With r2SCAN, we obtain for Na3Mn2US6 in C2/m an effective density of states at the valence band edge at 300 K of 3.1e+20 cm⁻³, an energy separation to the next valence band of the same spin of 0.03 eV and an energy spacing ΔE between the α- and β-spin valence-band tops of 0.00 eV.